At the HSE06 + SOC level, p-type carriers in Bi2S2Te (R3m) shows a 900 K Seebeck coefficient when doped to 1e+18 carriers per cubic centimeter of -74 μV/K, a 900 K Seebeck coefficient when doped to 1e+19 carriers per cubic centimeter of 121 μV/K, a 900 K Seebeck coefficient when doped to 1e+20 carriers per cubic centimeter of 284 μV/K and a 900 K Seebeck coefficient when doped to 1e+21 carriers per cubic centimeter of 140 μV/K. According to HSE06 hybrid DFT, GeO6Te2 (P21/c) has an electronic dielectric constant of 3.51, a refr. index of 1.87, a birefringence δ of 0.095, a sub-bandgap reflectance of 0.092 and an electronic part of the polarisability (αel) of 15.0 Å³ per formula unit. According to r²SCAN+U, BaCo2O8P2 (R-3) (at 600 K) has a median vg of heat-carrying phonons along the κ_max direction of 2.3 km s⁻¹ and a median relaxation time of heat-carrying phonons along the highest-κ direction of 2.0 ps. According to r²SCAN+rVV10, DySe2Tl (R-3m) has a highest phonon frequency ω_max of 200 1/cm, a highest Γ-point LO phonon wavenumber of 200 1/cm, a ⟨ωph⟩ of 102 1/cm, a Debye temperature from the mean phonon frequency of 196 K, a largest frequency gap in the phonon band structure of 6 1/cm and a ZPE of 19.0 meV/atom. At the r2SCAN meta-GGA level, BiInO8Ta2 (P-1) (at 300 K) shows a lattice component of thermal conductivity (κl) of 2.2 W m⁻¹ K⁻¹, an isotopically pure κph of 2.2 W m⁻¹ K⁻¹, a κL at 100 nm grain size of 1.9 W m⁻¹ K⁻¹, a lattice thermal diffusivity of 0.88 mm²/s, a volumetric heat capacity at constant volume of 2.54 MJ/(m³ K) and an anharmonic linewidth/frequency (heat-capacity-weighted, %) of 3.5. At the PBEsol on HSE06 bands + SOC level, negative charge carriers (e⁻) in zincblende zinc telluride shows a total density-of-states effective mass at 300 K of 0.12 m_e, a 300 K effective density of states of the band of 0.10 ×10¹⁹ per cm³, a modelled thermopower at 300 K for a carrier density of 1 × 10¹⁸ cm⁻³ of -200 μV/K, a calculated maximum power factor S²σ at T = 300 K of 8.7 μW/(cm K²), an electronic dielectric constant of 7.50 and a static relative permittivity of 10.0. According to r2SCAN meta-GGA, S8V7 (P-1) (remark: may be too low, without LO-TO splitting) has a highest phonon frequency ω_max of 367 1/cm. At the r2SCAN meta-GGA level, CaF6Sn2 (C2/c) shows a Ca RMS displacement per axis at 0 K of 0.051 Å, a Sn RMS displacement per axis at 0 K of 0.043 Å and a F RMS displacement per axis at 0 K of 0.069 Å.